amorphous Si3N4 with 4.3 NH2 and 4.3 NH per nm², reaction [C2HN3]H* + RuO4 → [C2HN3]ORuO2(OH)* at a full inhibitor layer of 1,2,4-triazole (bound by triazole + NH2* → C2H2N3* + NH3; 3.4 per nm²), 1.16 nm² cell, gas at 10 Pa
functional: transition-state theory on optB88-vdW//r2SCAN+rVV10
remark: not checked against measurements; its edge-sharing tetrahedra may be unusually reactive; one patch of a glass that a learned potential made; the slab has a lower form; with estimated vibrations
activation energy of the reaction from the adsorbed state, from the local Arrhenius slope at 250 °C: 1.18 eV
log10[k(250 °C)/s⁻¹] for the adsorbed precursor state reacting: 0.4
base-10 logarithm of the reverse rate coefficient in s⁻¹ at 250 °C: -6.4
log10 of the reactive sticking probability at 250 °C: -9.6